Calculations on an In atom (neighbours O at 2.06, 2.13, 2.18, 2.21, 2.22 and 2.33 Å; nearest metal Ga at 3.02 Å; 3.66 Å from the defect) at an O vacancy holding one H (charge 0; as H on metal; the missing O was bonded to 3 In and 1 Ga; nearest metals Ga at 1.9 Å, In at 2.6 Å, In at 2.6 Å, In at 3.2 Å and Ga at 3.2 Å) in underdense amorphous InGaZnO₄ of density 5.53 g/cm³ with HSE06 on r2SCAN geometries (remark: a learned potential made the glass; this form is never the stable one in HSE06) yield a net s spin on the atom (in its PAW sphere) of 0.001 electrons, a net p spin on the atom (in its PAW sphere) of 0.001 electrons and a net d spin on the atom (in its PAW sphere) of 0.001 electrons.